First-principles data

r2SCAN on HSE06 geometries run on 2H-AlN, vanadium at the Al position, charge +1, spin 1/2, about Cs symmetry, nucleus: Al with 4 N at 1.88 to 1.93 Å, 3.13 Å from the atom with the most spin, mean of 2 alike (remark: sensitive to the k-mesh) finished: aluminum-27 nuclear quadrupole coupling eQV_zz/h = 3.30 MHz, ∫(ρ↑ − ρ↓) dV over the atom's Voronoi cell = 0.005 electrons
HSE06 run on alpha-Al2O3, C–Cu defect pair (C_O–Cu_i), charge +1, spin 1, about C1 symmetry, nucleus: Al with 5 O at 1.84 to 2.04 Å and 1 C at 2.02 Å, 2.02 Å from the atom with the most spin finished: aluminum-27 nuclear quadrupole coupling eQV_zz/h = -9.36 MHz, nuclear quadrupole coupling asymmetry η = 0.49, ∫(ρ↑ − ρ↓) dV over the atom's Voronoi cell = 0.024 electrons, l = 0 projected spin population in the atom's PAW sphere = 0.004 electrons, l = 1 component of the spin population in the atom's PAW sphere = 0.007 electrons, d-orbital spin population in the atom's PAW sphere = 0.006 electrons